Benchmark for Te2Cl (Pnma)

Density. Experiment gives 5.08 g/cm³ (single crystal, X-ray density, X-ray diffraction). Calculations give 5.21 g/cm³ with HSEsol, 4.87 g/cm³ with DFT (r2SCAN) and 5.15 g/cm³ with r²SCAN+rVV10.